First-principles data

HSE06 hybrid DFT predicts that MgGeBr6 (space group R3) has a calculated bandgap energy of 2.48 eV.
HSE06@PBE gives orthorhombic MoO3 a calculated bandgap energy of 3.34 eV. In experiments on it, the optical gap is 3.1 eV (α, orthorhombic, powder, 298 K, approximate, UV-Vis diffuse reflectance).